Simulation summary

amorphous InGaZnO4 (cooled at 3 K/ps), O atom (bonded to 1 In, 2 Ga and 1 Zn; 2.74 Å from the defect) at an O vacancy holding two H (charge 0; as two H on metals; the missing O was bonded to 1 In, 1 Ga and 2 Zn; nearest metals Ga at 1.9 Å, Zn at 2.2 Å, In at 2.4 Å, Zn at 2.5 Å and Ga at 3.5 Å)
functional: LAK on r2SCAN geometries
remark: such values missed their lab check; a learned potential made the glass
quadrupole coupling C_Q of ¹⁷O: -3.91 MHz

As<sub>2</sub>Se<sub>3</sub> in non-crystalline form, reaction As-Se + H2O → As-OH + H-Se of one molecule with one As-Se bond, at one 2.43 Å bond picked as typical, with the attacked As bonded to 3 Se, and the leaving Se to 2 As at an angle of 98° to the bond
functional: transition-state theory on r2SCAN+rVV10
remark: not checked against measurements; a learned potential made the glass; no tunnelling or back reaction
log10 of the prefactor in s⁻¹ (including the zero-point term, 25 °C): 15.2
log10 of the rate constant in s⁻¹ (once the molecule is beside the bond, 400 °C): 2.0
log10 of the rate per bond in s⁻¹ (in equilibrium with the gas at 1 bar, 400 °C): -3.3
log10 of the prefactor in s⁻¹ (including the zero-point term, 400 °C): 13.7
log10 of the rate constant in s⁻¹ (once the molecule is beside the bond, 900 °C): 6.6
log10 of the rate per bond in s⁻¹ (in equilibrium with the gas at 1 bar, 900 °C): 0.7

amorphous In-Ga oxide (In:Ga = 2:1), O atom (neighbours Ga at 1.87 Å (which has 5 O), Ga at 1.99 Å (5 O), In at 2.08 Å (6 O); 2.54 Å from the defect) at interstitial H (charge -1; as H on metal; nearest metals In at 1.9 Å, In at 1.9 Å, Ga at 2.5 Å, Ga at 2.6 Å and In at 3.2 Å)
functional: LAK ΔSCF on r2SCAN geometries
remark: not checked against measurements; a learned potential made the glass; usually not the lowest form at this charge; includes a lasting rearrangement of the glass; without the cell's charged background, about 0.2 eV higher per unit of positive charge
core-level O 1s binding-energy shift (relative to its element's mean in the defect-free film): -0.51 eV

ionizing electron–HfCl<sub>4</sub>(C<sub>2</sub>H<sub>4</sub>) collision producing HfCl<sub>4</sub> + C<sub>2</sub>H<sub>4</sub>⁺ + 2e in the gas phase
functional: B2GP-PLYP-D3(BJ)//ωB97X-D3(BJ)
remark: not checked against measurements
thermochemical threshold energy at 0 K: 10.51 eV

regular Si-O bond near the interface of SiO2 on Si(001), 0.7 Å into the amorphous SiO2 from interface 1, total charge 0, reaction: among the atoms of Si-O + H2O, a step that breaks O-H and forms Si-O and O-H
functional: r2SCAN+rVV10
remark: one path at one site in one model; a more direct path may be much lower; the reactants have a lower arrangement; not checked against measurements
forward barrier: 1.12 eV

diffusion of the Al vacancy along the Σ9 (221)[1-10] symmetric tilt grain boundary in CsCl-type NiAl
functional: DFT-r2SCAN
remark: not checked against measurements
migration barrier (along [1-10]): 1.39 eV
migration barrier (along [11-4]): 1.75 eV
migration barrier in the easiest direction minus the bulk's: -0.60 eV
migration barrier in the easiest direction minus the bulk's, plus the segregation energy: -0.90 eV

a-WO<sub>3</sub> with 4.1 OH/nm² (W native oxide model), reaction Ru(acac)2(CO)2 → Ru(acac)(CO)2* + acac* (Ru(acac)2(CO)2 = bis(acetylacetonato)dicarbonylruthenium), 1.46 nm² cell
functional: ωB97M-V//r2SCAN+rVV10
remark: not checked against measurements; one patch of a glass that a learned potential made
reaction energy (from the separated reactants to the adsorbed products): -0.09 eV

aqueous conversion of [PbF3]⁻ (trigonal pyramidal, singlet) to [PbF3(H2O)2]⁻ (square pyramidal, singlet), balanced by liquid water
functional: ωB97M-V/SMD//B3LYP-D4 with 12 explicit outer waters and a learned potential's vibrations
remark: not checked against measurements; unsure by about 10 kJ/mol
standard Gibbs energy change at 25 °C: 24.0 kJ/mol

reaction cyclo[CCHCHCHCH]* → CHCHCHCHC* on Si-terminated C54-TiSi2(111)
functional: harmonic transition-state theory on r2SCAN+rVV10//rev-vdW-DF2
remark: the same calculation in rev-vdW-DF2 missed its lab check on barriers; the surface itself rearranges
log10 of the forward rate constant in s⁻¹ (200 °C): -1.0
log10 of the forward rate constant in s⁻¹ (300 °C): 1.6
log10 of the forward rate constant in s⁻¹ (400 °C): 3.4
log10 of the backward rate constant in s⁻¹ (300 °C): 0.0

interstitial hydrogen near the interface between amorphous Al<sub>2</sub>O<sub>3</sub> and the underlying amorphous InGa<sub>3</sub>Zn<sub>2</sub>O<sub>8</sub>, 5.5 Å into the amorphous InGa3Zn2O8 from interface 2, bonded to 1 O at charge +1, bonded to 2 Ga at charge -1
functional: HISS
remark: one site in one model; one charge is only metastable; the glass itself may hold the carrier; the same calculation in HSE06 missed its lab check
transition level above valence band of amorphous InGa3Zn2O8 (+1/-1): 4.24 eV

Ru2Si (Pnma)
functional: DFT-HSE06
remark: not checked against measurements
ballistic conductance per area (across the (111) plane): 0.631 ×10¹⁵ S/m²
ballistic conductance per area (mean over all planes): 0.588 ×10¹⁵ S/m²

Al(acac) adsorbed on Mo(321), acac: acetylacetonate
functional: rev-vdW-DF2
net Bader charge on the adsorbate: -0.21 e
work function change on adsorption (one adsorbate per 1.11 nm²): -0.51 eV
highest harmonic wavenumber of the adsorbate: 3051 cm-1

amorphous SiO<sub>2</sub> with one OH group per six Si atoms (Si<sub>36</sub>O<sub>75</sub>H<sub>6</sub> model), one He atom
functional: r2SCAN+rVV10
remark: not checked against measurements; the glass is a bond-switching model
barrier to permeation (highest point of the easiest path through the glass, relative to the free gas, median over 5 cells): 0.22 eV
barrier to permeation with zero-point energy (highest point of the easiest path through the glass, relative to the free gas, median over 5 cells): 0.27 eV
barrier to diffusion (highest point of the easiest path through the glass, relative to the lowest site, median over 5 cells): 0.27 eV
barrier to diffusion with zero-point energy (highest point of the easiest path through the glass, relative to the lowest site, median over 5 cells): 0.30 eV

dissociation of adsorbed Al(C<sub>2</sub>H<sub>5</sub>)<sub>2</sub>F into adsorbed Al(C<sub>2</sub>H<sub>5</sub>)F and C<sub>2</sub>H<sub>5</sub> on the Al-terminated RuAl(100) surface
functional: optB88-vdW//rev-vdW-DF2
remark: the same calculation in rev-vdW-DF2 missed its lab check
activation barrier from the adsorbed reactant: 0.81 eV
energy of the transition state relative to the gas-phase reactant: -1.32 eV

undercoordinated Si site (one dangling bond, back bonds to Ge, O and Si) with additional chlorine near the interface of HfO<sub>2</sub>/SiO<sub>2</sub> on (001)-oriented Si<sub>0.75</sub>Ge<sub>0.25</sub> pseudomorphically strained to Si, 0.6 Å into the Si0.75Ge0.25 from interface 1, the upper (001) face of Si0.75Ge0.25 against SiO2
functional: DFT-r2SCAN
remark: one site in one model; shallow levels aren't counted; a lower structure may be missing
stable charge across the gap of Si0.75Ge0.25: 0.00 e

hexagonal Ru (20-21) surface (P6<sub>3</sub>/mmc), unreconstructed, terrace ending in a close pair of planes, vicinal to (10-10), lowest-energy edge termination in PBEsol, whose least coordinated atom is Ru with 8 neighbours
functional: DFT-PBEsol
remark: not checked against measurements
work function: 4.96 eV
measured: Ru (hcp, P63/mmc): work function 4.8 eV (polycrystal)